Within r2SCAN+D3(BJ)-ATM+SOC, the (100) surface of ZrTa2Si2 (P4/mbm) (10.3 Å film) is found to have an average DOS within approximately ±0.2 eV of the Fermi level of 0.650 states/eV per atom.